Computed values

Formula	Symmetry	Functional	Result
TlTa3O6(SeO3)2	P-3m1	r²SCAN	hole mass (in the ab plane) 2.0 m_e
C8H6ClNO	P21/c	r2SCAN+rVV10	hole mass (at 2° from a) 1.6 m_e; hole mass (at 2° from the normal to the ab plane) 18 m_e
Sr3In2O6	I4/mmm	r²SCAN	hole mass (in the ab plane) 0.62 m_e
Rb2Na2BaF7	C2/m	r²SCAN	hole mass (along b) 4.8 m_e; hole mass (along c) 5.5 m_e
KNaSnS3	Cmcm	r2SCAN+rVV10	hole mass (along a) 0.53 m_e; hole mass (along c) 6.5 m_e; hole mass (along b) 29 m_e
K2NiCl2F2	C2/m	r2SCAN+U	hole mass (along b) 4.0 m_e; hole mass (at 11° from [10−1]) 4.7 m_e; hole mass (at 25° from [101]) 10 m_e
RbAuSe2	P4/mbm	r2SCAN+rVV10	hole mass (in the ab plane) 2.5 m_e; hole mass (along c) 3.4 m_e
CsLu2F7	Cmmm	r²SCAN	hole mass (along a) 4.4 m_e; hole mass (along c) 7.2 m_e; hole mass (along b) 8.4 m_e
C16H12Cl4N2	P21/c	r2SCAN+rVV10	hole mass (along b) 2.6 m_e
ordered Cs0.5Li0.5YO2	Cmcm	r²SCAN	hole mass (along c) 2.9 m_e; hole mass (along a) 6.0 m_e; hole mass (along b) 32 m_e
BaPtCl4	I-4m2	r2SCAN+rVV10	hole mass (in the ab plane) 14 m_e; hole mass (along c) 4.3 m_e
Sr2Zn2O2SeS	P3m1	r²SCAN	hole mass (in the ab plane) 0.65 m_e
KAsIF3	P-1	r²SCAN	hole mass (at 23° from a) 2.4 m_e; hole mass (at 8° from b) 4.6 m_e
SiS2 (silicon disulfide)	Pna21	r²SCAN	hole mass (along c) 0.95 m_e; hole mass (along b) 2.6 m_e; hole mass (along a) 4.5 m_e
Sr2Cu(PO4)2	C2/m	r²SCAN	hole mass (at 5° from a) 5.2 m_e; hole mass (along b) 11 m_e; hole mass (at 5° from the normal to the ab plane) 30 m_e
Li3Ba2TaN4	C2/c	r²SCAN	hole mass (at 3° from [101]) 1.3 m_e; hole mass (at 2° from [10−1]) 5.0 m_e; hole mass (along b) 5.8 m_e
Rb3Au2TlBi2	Pm	r2SCAN+rVV10	hole mass (along b) 0.27 m_e; hole mass (at 4° from [101]) 0.48 m_e; hole mass (at 10° from [10−1]) 0.72 m_e
YBiBr6	C2	r2SCAN+rVV10	hole mass (at 2° from the normal to the bc plane) 1.3 m_e; hole mass (at 2° from c) 2.4 m_e; hole mass (along b) 3.0 m_e
CsRb2TcCl8	P2/m	r2SCAN+rVV10	hole mass (along a) 0.10 m_e
Gd2W4O15	P21/c	r²SCAN	hole mass (along a) 5.2 m_e; hole mass (normal to the ab plane) 28 m_e
C7H6CuN4	Cmcm	r2SCAN+rVV10	hole mass (along c) 3.2 m_e; hole mass (along a) 14 m_e
BaCa2Bi2	P-3m1	r2SCAN+rVV10	hole mass (in the ab plane) 2.1 m_e; hole mass (along c) 0.33 m_e
CaYAgTeSe2	Cmcm	r2SCAN+rVV10	hole mass (along a) 0.22 m_e; hole mass (along c) 1.2 m_e; hole mass (along b) 8.7 m_e
Sb4O2S3	P-1	r2SCAN+rVV10	hole mass (at 27° from [110]) 0.62 m_e; hole mass (at 15° from [1−1−1]) 1.5 m_e; hole mass (at 26° from a) 1.7 m_e